First-principles data

tetragonal Y4Ni3Pt (space group P4/mmm) by OFR2 → density of states within about 0.2 eV of the Fermi level 0.636 states/eV per atom
rutile NbO2 by AM05 → density of states within about 0.2 eV of the Fermi level 0.508 states/eV per atom
tetragonal BePbSn2As4 (space group I-4) by r²SCAN → density of states within about 0.2 eV of the Fermi level 0.455 states/eV per atom
tetragonal InSc2CSn (space group P4/mmm), in the AgSc2CSn lattice by PBEsol → density of states within about 0.2 eV of the Fermi level 0.402 states/eV per atom
tetragonal ScRh5Sb (space group P4/mmm), in the ScPd5Sb lattice by r²SCAN → density of states within about 0.2 eV of the Fermi level 0.950 states/eV per atom
orthorhombic Ca2MgRh2 (space group Immm) by BEEF-vdW → density of states within about 0.2 eV of the Fermi level 0.468 states/eV per atom
NdPd2Sn2 (space group I4/mmm), -1% uniaxial strain along [100] by PBEsol+SOC (remark: doubtful) → density of states within about 0.2 eV of the Fermi level 1.699 states/eV per atom
Sr2Au6In (space group Fm-3m), at 2 GPa by PBEsol+SOC → density of states within about 0.2 eV of the Fermi level 0.277 states/eV per atom
Hf2NbSe2Te4 (space group P3m1), +1.5% biaxial strain in the (0001) plane by revTPSS → density of states within about 0.2 eV of the Fermi level 0.413 states/eV per atom
TaMn4Au (space group F-43m) by vdW-DF-C09 → density of states within about 0.2 eV of the Fermi level 1.291 states/eV per atom, spin polarisation near the Fermi level 46.08 %, largest spin moment on one atom 0.371 μB
cubic V7Cu (space group Im-3m) by r2SCAN+SOC → density of states within about 0.2 eV of the Fermi level 1.300 states/eV per atom
tetragonal CaNi2GeSi (space group P4/nmm) by PBEsol → density of states within about 0.2 eV of the Fermi level 0.525 states/eV per atom, shear modulus (Hill average) 46.83 GPa, Young's modulus (Hill average) 123.8 GPa, elastic constant C11 184.4 GPa, elastic constant C13 94.86 GPa, elastic constant C33 173.3 GPa
hexagonal TiNi3SiGe (space group P-6m2), 6 GPa by PBEsol → density of states within about 0.2 eV of the Fermi level 0.694 states/eV per atom
monoclinic TiMo4 (space group C2/m) by r²SCAN → density of states within about 0.2 eV of the Fermi level 0.594 states/eV per atom
trigonal Ti5TaSiC3 (space group P3m1) by r2SCAN+SOC → density of states within about 0.2 eV of the Fermi level 0.628 states/eV per atom
tetragonal MnAu5Ag2 (space group I4/mmm) by PBEsol → density of states within about 0.2 eV of the Fermi level 0.322 states/eV per atom, spin polarisation near the Fermi level -11.18 %, largest spin moment on one atom 3.990 μB, orbital moment of the most magnetic element -0.012 μB, shear modulus (Hill average) 36.64 GPa, Young's modulus (Hill average) 101.7 GPa
rhombohedral TaRh (space group R-3m) by HSE06 → density of states within about 0.2 eV of the Fermi level 1.017 states/eV per atom, mean Fermi velocity 5.062 10⁵ m/s, energy relative to the Pmma structure 348.7 meV/atom
tetragonal Sc4ZrN5 (space group I4/m) by WC → density of states within about 0.2 eV of the Fermi level 0.145 states/eV per atom
orthorhombic ordered Ta0.5Nb0.5Pd2 (space group Cmmm), (001) in-plane biaxial strain of -2% by HSE06 → density of states within about 0.2 eV of the Fermi level 0.342 states/eV per atom, energy relative to the unstrained cell 19.33 meV/atom, mean in-plane stress, positive in tension -10.24 GPa
tetragonal SmCo2P2 (space group I4/mmm), under uniaxial strain of +1.6% in the [001] direction, other dimensions fixed by BEEF-vdW → density of states within about 0.2 eV of the Fermi level 1.698 states/eV per atom, spin polarisation near the Fermi level 71.26 %, largest spin moment on one atom 5.428 μB, energy relative to the unstrained cell 0.643 meV/atom, uniaxial stress, positive in tension 0.892 GPa
tetragonal La2Ni4ZnAl3 (space group P-4m2) by vdW-DF → density of states within about 0.2 eV of the Fermi level 0.786 states/eV per atom
tetragonal TaNi3AlGa (space group P4mm) by MS-PBEl → density of states within about 0.2 eV of the Fermi level 0.688 states/eV per atom
cubic Ba2WTiO6 (space group Fm-3m), in the Sr2WTiO6 lattice by HISS → density of states within about 0.2 eV of the Fermi level 0.232 states/eV per atom
Fe2InSi (space group P4/mmm), on the lattice of Fe2AlSi by r²SCAN → density of states within about 0.2 eV of the Fermi level 0.696 states/eV per atom, mean Fermi velocity 2.768 10⁵ m/s, spin polarisation near the Fermi level -56.40 %, largest spin moment on one atom 0.189 μB